Computed values

| Formula | Symmetry | Case | Method | Remark | Result |
|---|---|---|---|---|---|
| cubic zirconium monosilicide | Fm-3m | - | WC | - | DOS within ~0.2 eV of E$_{F}$ 0.255 states/eV per atom; mean magnitude of the group velocity on the Fermi surface 4.371 10⁵ m/s |
| monoclinic C$_{2}$HfTi | C2/m | +3.6% biaxial (100) strain at constant perpendicular cell length | DFT (r2SCAN) | - | DOS within ~0.2 eV of E$_{F}$ 0.133 states/eV per atom; ⟨σ$_{∥}$⟩ (tension positive) 19.20 GPa |
| MoPtSe$_{2}$Te$_{2}$ | - | 2D sheet, keeping the ZrPtSe$_{2}$Te$_{2}$ lattice | DFT (LDA) | - | DOS within ~0.2 eV of E$_{F}$ 0.817 states/eV per atom; spin polarization near E$_{F}$ 12.95 %; maximum site-projected spin moment 0.376 μ_B |
| Cr3Ru3P2 | Pm | - | DFT (LDA) | - | DOS within ~0.2 eV of E$_{F}$ 0.844 states/eV per atom |
| GdLaNi4 | F-43m | on the lattice of GdLaPt4 | DFT-PBEsol | doubtful | DOS within ~0.2 eV of E$_{F}$ 0.561 states/eV per atom; spin polarization near E$_{F}$ -2.39 % |
| TaNbRu2 | P4/mmm | +3% biaxial strain in the (100) plane | DFT-PBE | - | DOS within ~0.2 eV of E$_{F}$ 0.879 states/eV per atom |
| SnCu | R-3m | - | DFT (r2SCAN) | - | DOS within ~0.2 eV of E$_{F}$ 0.327 states/eV per atom |
| monoclinic GeNi$_{2}$Pt$_{2}$Si$_{3}$ | Pm | - | DFT-PBEsol | - | DOS within ~0.2 eV of E$_{F}$ 0.316 states/eV per atom |